Computed values

Formula; Space group; Method; Result
La2Cu2AsO2S; P4mm, No. 99; r²SCAN; "n(As 4s) per atom summed over filled states 1.7; occupied As 4s band centre relative to E_F -10.94 eV; n(As 4p) per atom summed over filled states 4.0; occupied As 4p band centre relative to E_F -2.69 eV; n(O 2p) per atom summed over filled states 4.6; occupied O 2p band centre relative to E_F -3.52 eV"
ErNiBC; P4/nmm, No. 129; r²SCAN; "abs(C_Q) for B 1.59 MHz; maximum boron nuclear quadrupole resonance (NQR) frequency 0.797 MHz; electric field gradient V_zz at C -1.62 ×10²¹ V/m²; quadrupole asymmetry parameter for carbon 0.00"